r²SCAN predicts that monoclinic Ir$_7$Co$_{24}$Sc$_{16}$Li (#12) has a formation energy of -0.4 eV per atom.